Computed values

We ran SevenNet-0 (machine-learned potential) on hcp gold (-0.5% strain applied along the [11-20] axis) and found that its energy relative to the unstrained structure is 0.046 meV/atom and its σ (uniaxial, tension positive) is -0.163 GPa.